Simulation summary

## Sn at the (10-12)[1-210] symmetric tilt grain boundary in hcp Ru, one solute atom per 0.69 nm²
r2SCAN results
remark: this method missed its lab check
segregation energy at the most stable site, relative to a substitutional site in bulk Ru (negative = favorable segregation): -0.50 eV